DFT results

Q: What does r²SCAN give for PdAl3Bi3 (space group I4mm)?
A: The theoretical density is 8.558 g/cm^3, the mean NN distance is 2.853 Å, the a-axis length is 3.419 Å, the unit-cell parameter c is 27.02 Å and the average distance from the Al site to its first coordination shell is 2.917 Å.

Q: What does GGA-PBEsol give for InGd₂O₂ (space group I4/mmm)?
A: The theoretical density is 7.443 g/cm^3, the mean NN distance is 2.507 Å, the a-axis length is 3.843 Å, the unit-cell parameter c is 13.94 Å and the average distance from the In site to its 20 nearest neighbors is 3.794 Å.

Q: What does r²SCAN give for CuLaSb₂O₇Cl (space group P4/mmm)?
A: The theoretical density is 5.572 g/cm^3, the mean NN distance is 2.057 Å, the a-axis length is 3.879 Å, the unit-cell parameter c is 11.76 Å and the average distance from the Sb site to its 6 nearest neighbors is 2.011 Å.

Q: What does r²SCAN give for TiNa₂N₂ (space group P-3m1)?
A: The theoretical density is 2.703 g/cm^3, the mean NN distance is 2.190 Å, the a-axis length is 3.118 Å, the unit-cell parameter c is 8.890 Å and the average distance from the Na site to its 3 nearest neighbors is 2.334 Å.

Task: estimate the r²SCAN result for Ti3CoIr2Si3 (space group P3m1).
Answer: theoretical density 7.721 g/cm^3, mean NN distance 2.449 Å, a-axis length 4.077 Å, unit-cell parameter c 10.03 Å and average distance from the Ir site to its first coordination shell 2.485 Å

Task: estimate the GGA-PBEsol result for IrNbSr₂O₆ (space group Fm-3m).
Answer: theoretical density 7.388 g/cm^3, mean NN distance 2.138 Å, a-axis length 7.938 Å and average distance from the Sr site to its 12 nearest neighbors 2.807 Å

Task: estimate the r²SCAN result for GaNiHf₄N₂ (space group P-6m2).
Answer: theoretical density 12.25 g/cm^3, mean NN distance 2.373 Å, a-axis length 3.187 Å, unit-cell parameter c 13.41 Å and average distance from the Ni site to its 12 nearest neighbors 2.929 Å

Q: What does r²SCAN give for CuCoWNb (space group Pmm2)?
A: The theoretical density is 12.12 g/cm^3, the mean NN distance is 2.617 Å, the a-axis length is 2.681 Å, the lattice constant b is 4.362 Å, the unit-cell parameter c is 4.679 Å and the average distance from the Co site to its 12 nearest neighbors is 2.676 Å.

Task: estimate the GGA-PBEsol result for molybdenum monoarsenide (MoAs) (space group P6₃/mmc).
Answer: theoretical density 8.988 g/cm^3, mean NN distance 2.537 Å, a-axis length 3.296 Å, unit-cell parameter c 6.711 Å and average distance from the As site to its 6 nearest neighbors 2.537 Å

Task: estimate the r²SCAN result for ZrRhPdCo (space group Pmmm).
Answer: theoretical density 9.898 g/cm^3, mean NN distance 2.752 Å, a-axis length 3.799 Å, lattice constant b 3.982 Å, unit-cell parameter c 3.987 Å and average distance from the Co site to its 12 nearest neighbors 2.774 Å

Task: estimate the r²SCAN result for CuPd₂Ge (space group Pmmn).
Answer: theoretical density 10.40 g/cm^3, mean NN distance 2.634 Å, a-axis length 4.433 Å, lattice constant b 5.608 Å, unit-cell parameter c 4.482 Å and average distance from the Ge site to its 12 nearest neighbors 2.722 Å

Task: estimate the r²SCAN result for Y₃SiN (space group Pm-3m) (remark: doubtful: two programs disagree under PBEsol).
Answer: theoretical density 4.965 g/cm^3, mean NN distance 2.540 Å and average distance from the Si site to its 12 nearest neighbors 3.318 Å

Task: estimate the r²SCAN result for NbTaN (space group P4/nmm).
Answer: theoretical density 12.15 g/cm^3, mean NN distance 2.240 Å, a-axis length 3.137 Å, unit-cell parameter c 7.998 Å and average distance from the Nb site to its first coordination shell 2.247 Å

Task: estimate the GGA-PBEsol result for NdLa₃Te₄Cl₄ (space group P-1).
Answer: theoretical density 6.199 g/cm^3, mean NN distance 3.057 Å, a-axis length 8.917 Å, lattice constant b 8.929 Å and unit-cell parameter c 9.300 Å

Q: What does HSE give for cubic potassium hexabromotellurate(IV) (-3% axial strain in the [001] direction)?
A: The theoretical density is 3.566 g/cm^3, the mean NN distance is 2.942 Å, the shortest bond length from Br to its first coordination sphere is 2.687 Å, the largest Br–ligand distance in the first coordination shell is 2.699 Å and the mean strain normal to the load axis is 1.157 %.

Q: What does r2SCAN+D3(BJ) give for ZrNbTiS₃Se₃ (space group R3)?
A: The theoretical density is 4.835 g/cm^3, the mean NN distance is 2.499 Å, the a-axis length is 6.126 Å, the unit-cell parameter c is 17.91 Å and the average distance from the Nb site to its 6 nearest neighbors is 2.535 Å.

Q: What does GGA-PBEsol give for PbZn₂SrTe₄ (space group P2/m)?
A: The theoretical density is 6.826 g/cm^3, the mean NN distance is 2.916 Å, the a-axis length is 7.309 Å, the lattice constant b is 4.324 Å, the unit-cell parameter c is 7.580 Å and the ∠(a, c) of the conventional cell is 108.1 °.

Task: estimate the r²SCAN result for WPd2Au (space group R-3m).
Answer: theoretical density 15.67 g/cm^3, mean NN distance 2.748 Å, a-axis length 2.807 Å, unit-cell parameter c 27.65 Å and average distance from the W site to its 12 nearest neighbors 2.768 Å

Task: estimate the r²SCAN result for WNb₆ (space group C2/m).
Answer: theoretical density 9.967 g/cm^3, mean NN distance 2.808 Å, a-axis length 10.39 Å, lattice constant b 3.268 Å, unit-cell parameter c 7.345 Å and ∠(a, c) of the conventional cell 98.17 °

Q: What does GGA-PBEsol give for inverse Heusler CoMn₂Si?
A: The theoretical density is 7.582 g/cm^3, the mean NN distance is 2.410 Å, the a-axis length is 5.567 Å and the average distance from the Co site to its 8 nearest neighbors is 2.410 Å.

Q: What does r²SCAN give for AlZnCsP₂ (space group C2/m)?
A: The theoretical density is 3.685 g/cm^3, the mean NN distance is 2.633 Å, the a-axis length is 13.07 Å, the lattice constant b is 3.995 Å, the unit-cell parameter c is 10.02 Å and the ∠(a, c) of the conventional cell is 98.23 °.

Task: estimate the GGA-PBEsol result for Sn₂Hg₂AsSb₃ (space group Cm).
Answer: theoretical density 6.795 g/cm^3, mean NN distance 2.712 Å, a-axis length 12.88 Å, lattice constant b 9.014 Å, unit-cell parameter c 9.085 Å and ∠(a, c) of the conventional cell 90.16 °

Q: What does GGA-PBEsol give for Cd₄SrBaO₆ (space group C2/m)?
A: The theoretical density is 7.273 g/cm^3, the mean NN distance is 2.394 Å, the a-axis length is 17.56 Å, the lattice constant b is 3.500 Å, the unit-cell parameter c is 6.098 Å and the ∠(a, c) of the conventional cell is 110.1 °.

Q: What does GGA-PBEsol give for GdAgS2 (space group I41md)?
A: The theoretical density is 6.371 g/cm^3, the mean NN distance is 2.661 Å, the a-axis length is 5.383 Å, the unit-cell parameter c is 11.85 Å and the average distance from the Gd site to its 6 nearest neighbors is 2.716 Å.

Q: What does r²SCAN give for Sc₄S₂SeTe₃ (space group Imm2)?
A: The theoretical density is 4.777 g/cm^3, the mean NN distance is 2.716 Å, the a-axis length is 3.972 Å, the lattice constant b is 5.293 Å, the unit-cell parameter c is 23.34 Å and the average distance from the Sc site to its first coordination shell is 2.854 Å.

Q: What does r²SCAN give for Li₆AuCu₃ (space group C2)?
A: The theoretical density is 5.213 g/cm^3, the mean NN distance is 2.587 Å, the a-axis length is 4.728 Å, the lattice constant b is 13.30 Å, the unit-cell parameter c is 4.736 Å and the ∠(a, c) of the conventional cell is 113.3 °.

Q: What does r²SCAN give for tantalum metal (Ta) (space group Cccm)?
A: The theoretical density is 16.30 g/cm^3, the mean NN distance is 2.847 Å, the a-axis length is 2.935 Å, the lattice constant b is 5.145 Å and the average distance from the Ta site to its 10 nearest neighbors is 2.913 Å.
Experimentally, Ta (cubic, Im-3m) has a density of 16.6 g/cm³.

Task: estimate the GGA-PBEsol result for Sn₂InAu₉ (space group P-6m2).
Answer: theoretical density 14.31 g/cm^3, mean NN distance 2.748 Å, a-axis length 3.675 Å, unit-cell parameter c 21.07 Å and average distance from the Au site to its 12 nearest neighbors 3.186 Å

Task: estimate the r²SCAN result for BiLi₃Te₄ (space group I4/mmm).
Answer: theoretical density 5.630 g/cm^3, mean NN distance 2.947 Å, a-axis length 6.058 Å, unit-cell parameter c 11.90 Å and average distance from the Li site to its 6 nearest neighbors 3.001 Å

Task: estimate the r²SCAN result for Ti₃Ta₂C₂N₃ (space group P3m1).
Answer: theoretical density 8.993 g/cm^3, mean NN distance 2.185 Å, a-axis length 2.968 Å, unit-cell parameter c 13.83 Å and average distance from the Ti site to its 6 nearest neighbors 2.185 Å

Task: estimate the GGA-PBEsol result for Pt4S (space group P-421c).
Answer: theoretical density 18.10 g/cm^3, mean NN distance 2.345 Å, a-axis length 5.168 Å, unit-cell parameter c 5.581 Å and average distance from the Pt site to its 2 nearest neighbors 2.445 Å

Q: What does r2SCAN+D3(BJ) give for Ge3SSe5 (space group P31m)?
A: The theoretical density is 5.326 g/cm^3, the mean NN distance is 2.492 Å, the a-axis length is 6.172 Å, the unit-cell parameter c is 6.095 Å and the average distance from the Ge site to its 6 nearest neighbors is 2.529 Å.